Q: What does DFT-r2SCAN give for neodymium orthoborate in #2?
A: The Fröhlich polaron coupling constant for holes is 5.73 and the averaged LO-phonon energy E_LO is 58 meV.